First-principles data

At the optB88-vdW level, AlNb [P-6m2, #187] shows a density of states within about 0.2 eV of the Fermi energy of 0.762 states/eV per atom and an average Fermi velocity of 4.551 10⁵ m/s.